DFT results

We ran r²SCAN on SnBi2Ag3Se6 (space group C2/m) and found that its states at Fermi level with spin-orbit coupling is 0.20 per eV per atom. When AgPt3Y2Si4 (space group P-4m2) is calculated with r²SCAN, the states at Fermi level with spin-orbit coupling is 0.36 per eV per atom. When Ta4NiRh (space group I422) is calculated with r²SCAN, the states at Fermi level with spin-orbit coupling is 0.74 per eV per atom and the cohesive energy with spin-orbit coupling is 6.95 eV/atom. We ran r²SCAN on Sc8AgTe3 (space group Pm) and found that its states at Fermi level with spin-orbit coupling is 0.89 per eV per atom. We ran r2SCAN+rVV10 on Y6As2PTe3 (space group C2/m) and found that its states at Fermi level with spin-orbit coupling is 0.35 per eV per atom. We ran r²SCAN on InAu2Pd5Ca2 (space group P4/mbm) and found that its states at Fermi level with spin-orbit coupling is 0.33 per eV per atom. When SnZnRu2Sc4 (space group R-3m) is calculated with r²SCAN, the states at Fermi level with spin-orbit coupling is 0.45 per eV per atom. When PtCa3Si3 (space group C2/m) is calculated with r²SCAN, the states at Fermi level with spin-orbit coupling is 0.28 per eV per atom and the cohesive energy with spin-orbit coupling is 4.40 eV/atom. When Zn3LaSb3 (space group P6_3/mmc) is calculated with r2SCAN+rVV10, the states at Fermi level with spin-orbit coupling is 0.04 per eV per atom. When BiInTi (space group Ima2) is calculated with r²SCAN, the states at Fermi level with spin-orbit coupling is 0.67 per eV per atom. When Pt4Rh5Fe (space group P4/mmm) is calculated with r²SCAN, the states at Fermi level with spin-orbit coupling is 1.36 per eV per atom and the cohesive energy with spin-orbit coupling is 5.21 eV/atom. We ran r2SCAN+U on NiBiO3 (space group R-3) and found that its states at Fermi level with spin-orbit coupling is 0.26 per eV per atom. When AlAu3Y2 (space group Fmmm) is calculated with r²SCAN, the states at Fermi level with spin-orbit coupling is 0.61 per eV per atom. We ran r2SCAN+rVV10 on SnInSb (space group R3m) and found that its states at Fermi level with spin-orbit coupling is 0.40 per eV per atom. When SnAg2La3 (space group Cmmm) is calculated with r²SCAN, the states at Fermi level with spin-orbit coupling is 0.83 per eV per atom. We ran r²SCAN on Cu4ULuSi4 (space group P4/mmm) and found that its states at Fermi level with spin-orbit coupling is 0.36 per eV per atom.